compound  symmetry  method  remark  mean electron mass [electron masses]
orthorhombic BeCdZn₃Se₅  Imm2  PBEsol  -  0.11
orthorhombic Fr₂Cs₂CuBr₃  Cmmm  BLYP+SOC  -  0.57
tetragonal NaMgAsO₄  I4̄  WC  -  0.49
orthorhombic Ca₂Al₂S₅  Ima2  r²SCAN  -  0.44
NaAgYInI6  R3  LDA  doubtful  1.01
RbLi2BiBrCl5  P1  r²SCAN  -  1.11
tetragonal K₂AgSbO₄  I4̄  PBEsol  -  0.38
monoclinic Cu₂CdGeSTe₃  Cm  r²SCAN  doubtful: the gap is so narrow that the bands may be inverted  0.21
rhombohedral Sc₂In₂AlN₅  R3m  HSE06  -  0.57
rhombohedral MgPb₅ZnTe₇  R3m  PBEsol  -  0.56
monoclinic CsLiHfBr₄Cl₂  C2  PBEsol  doubtful  2.53
monoclinic Na₃La₃S₃Te₂Se  Cm  r²SCAN  doubtful  0.66